Simulation summary

| Formula | Space group | System | Method | Remark | Result |
|---|---|---|---|---|---|
| KTmS2 | R-3m | temperature: 300 | Boltzmann equation in PET-OMat, on a structure that the potential relaxed and DFT didn't | - | average κL at 300 K (MLIP, BTE) 3.85 W/m-K; largest principal value of the lattice thermal conductivity tensor at 300 K (machine learning interatomic potential, phonon BTE) 4.75 W/m-K; Boltzmann-transport lattice thermal conductivity κl along the poorest-conducting direction at 300 K from a machine-learned force field 2.04 W/m-K; max/min LTC anisotropy at 300 K (MLIP-BTE) 2.32; direction-averaged LTC in the isotopically pure limit at 300 K (MLP-based phonon BTE) 3.86 W/m-K; mode-averaged relative phonon linewidth ⟨Γ/ω⟩ (MLFF + BTE, 300 K) 2.1 % |
| La6InGa | P4/mmm | - | r2SCAN+rVV10 | - | ρ_calc 6.89 g/cm^3; E_hull (compound itself excluded from the hull) 32 meV per atom; cohesive energy of the solid 4.24 eV/atom; Fermi-level density of states 1.34 per eV per atom |
| cubic Ba2HfSnO6 | Fm-3m | - | a calculation of effective masses (r2SCAN on HSE06's structure, without spin-orbit coupling) | - | average hole effective mass 2.02 mₑ; electron density-of-states effective mass 0.39 mₑ; electron effective mass in the lightest direction 0.39 mₑ; maximum directional electron effective mass 0.39 mₑ; splitting between the lowest and next conduction bands at the conduction band minimum 0.51 eV; hole density-of-states effective mass 6.73 mₑ |
| orthorhombic LaInBi2 | Cmcm | - | phonons alone in PBEsol, at 300 K | - | electron MFP at 300 K 8.9 nm |
| orthorhombic TeSeO4 | Ima2 | - | HSE | - | calculated minimum vertical gap between the valence and conduction bands 4.31 eV |
| monoclinic AgTaO3 | C2/c | - | r²SCAN | - | enthalpy of formation -2.18 eV/atom |
| tetragonal MgPd6SnB | P42/mmc | - | r²SCAN | - | enthalpy of formation -0.53 eV/atom |
| cubic Na2CoInH6 | Fm-3m | - | HSE | - | calculated minimum vertical gap between the valence and conduction bands 0.56 eV |
| orthorhombic ThO(CO3) | Pmm2 | - | HSE | - | calculated minimum vertical gap between the valence and conduction bands 5.73 eV |
| tetragonal NaLi5Sb2 | P-4m2 | - | r²SCAN | - | enthalpy of formation -0.66 eV/atom |
| tetragonal Li2CaSnS4 | I-42m | - | r²SCAN | - | maximum thickness-mode coupling k_t² for longitudinal bulk acoustic waves 9.7 %; largest d33 over all crystal orientations 36.1 pC/N; piezoelectric coefficient e33 along the direction of its maximum 0.85 C/m2; g33,max 225.0 mV m/N; hydrostatic piezoelectric strain constant 0.0 pC/N; maximum shear-mode piezoelectric charge coefficient 147.7 pC/N |
| hexagonal InZrS2 | P-6m2 | - | r²SCAN | the magnetic order is undecided | net magnetization 0.14 Bohr magnetons per atom |